DFT results

AlCu (#12), W substitutional on Al (W_Al), 2d Wyckoff site of Al, cell setting with β = 125° | r²SCAN | relaxation volume in a 240-site supercell 5.6 Å^3 | distance from the point-defect atom to the closest copper atom 2.47 Å | Bader charge on the W point-defect atom -1.11 e
O_i near the a-HfO2/a-SiO2 interface, 1.8 Å into the amorphous HfO2 from interface 2, bonded to 4 Hf at charge +2, bonded to 2 Hf + 1 Si at charge -2 | HISS (remark: one site in one model; includes a wider rearrangement of the stack; the defect moves or rebonds away from this site; not converged with the cell's size; the same calculation in HSE06 missed its lab check) | ε(+2/0) − E_VBM, a-HfO2 1.77 eV
freestanding HfO2 membrane with (100) faces and 6 cation layers, derived from the monoclinic P21/c polymorph, H2O adsorbed on both faces, 3 per 27 Å² on each | r2SCAN+rVV10 (remark: not checked against measurements; some molecules are loosely bound and turn easily; sensitive to the arrangement of H) | mean Bader charge of H2O bound to no cations (at the face with the higher vacuum level) 0.02 e
(001)Si/Si4O5N2 structure, O atom (bonded to 2 Si at 1.68 Å with an angle of 145°; 3.7 Å from the defect's centre; 2.7 Å into the amorphous Si4O5N2 from the interface) at interstitial H (charge +1; 4.9 Å into the amorphous Si4O5N2 from the interface) in a stack | PBEsol ΔSCF on HSE06 geometries (remark: atoms' shifts narrowly missed their lab check; one small model of the interface) | ΔE_B(O 1s) referenced to the average line position inside the a-Si4O5N2 layer without the defect 0.57 eV | initial-state component of the O 1s binding-energy shift, referenced to the average peak position inside the pristine a-Si4O5N2 0.93 eV | core-hole screening part of the oxygen 1s XPS peak shift from the mean position inside the defect-free amorphous Si4O5N2 layer -0.36 eV
gaseous GeHMe3, name: trimethylgermane | ωB97M-V//ωB97X-D3(BJ) (remark: not checked against measurements) | vertical ionization energy 10.37 eV | ionization energy (adiabatic) 9.27 eV
otherwise unpassivated Si(001)-(2×1), reaction Cl* + H* → HCl(g) (recombinative desorption) at neighbouring atoms of two dimers in one row (Si-Cl and C-H), lateral cell area of 2.36 nm² | rev-vdW-DF2//r2SCAN+rVV10 (remark: r2SCAN+rVV10 missed its lab check on barriers; a higher saddle may lie on the way; a state with two lone dangling bonds may have a lower, spin-polarized form; other bonds change too; the surface rearranged as it relaxed) | E_a 2.21 eV | E_a,rev (from adsorbed products) 0.02 eV | overall barrier height, largest energy difference between any state and a later, higher one, counting desorption 2.48 eV
SiH4* dissociation to SiH3* + H* on Si/Mo(110) with 10.7 Si atoms/nm², lateral cell area: 1.12 nm² | RPBE//rev-vdW-DF2 (remark: the reactant is unbound in this method, so this means little) | E_TS − E_IS, with the adsorbed reactant as initial state 0.29 eV
isolated neutral Xe–La atom pair, state: lowest found, energy reference: free atoms | scalar-relativistic MP2 (remark: not checked against measurements) | interatomic potential energy U(r) at r = 0.4 Å 7433.5 eV | interatomic potential energy U(r) at r = 0.45 Å 5312.9 eV | interatomic potential energy U(r) at r = 0.5 Å 3831.2 eV | interatomic potential energy U(r) at r = 0.6 Å 2099.6 eV | interatomic potential energy U(r) at r = 0.7 Å 1281.1 eV | interatomic potential energy U(r) at r = 0.8 Å 811.9 eV
gas-phase ion-pair formation e⁻ + Ti(NH2)2(NMe2)2 → Ti(NH2)(NMe2)2⁺ + NH2⁻ + e⁻ | ωB97M-V//ωB97X-D3(BJ) (remark: not checked against measurements) | thermodynamic threshold (T = 0 K) 8.93 eV
S at the coincidence heterointerface of Cu(111) on Si-terminated 3C-SiC(111), substituting at the Cu site of greatest compression, areal density one solute per 0.72 nm², 13:9 cell matching, rotation angle 13.9°, SiC in-plane strains of -1.4% and -1.4% | r²SCAN (remark: not checked against measurements; an idealized interface, with no sites tried inside the SiC) | E_seg vs. substitutional solute in bulk Cu (E_seg < 0: segregation favored) -0.11 eV
gaseous TaCl4I⁻, doublet, anion of: tetrachloroiodotantalum | ωB97X-D3(BJ) | distance from the Ta centre to the nearest ligand Cl atom 2.318 Å | max. central atom-ligand distance d(Ta-Cl) 2.398 Å | r(Ta-I) 2.751 Å | θ_min(Cl–Ta–Cl) 90 ° | largest chlorine–tantalum–chlorine bond angle 125 ° | smallest Cl–Ta–I bond angle 90 °
ionizing collision of an electron with a free H2NCH2CH2NH2 molecule producing NH2CHCH2NH2 + H⁺ + 2e, parent molecule: ethylenediamine | CCSD(T)//ωB97X-D3(BJ) | thermodynamic threshold (T = 0 K) 17.47 eV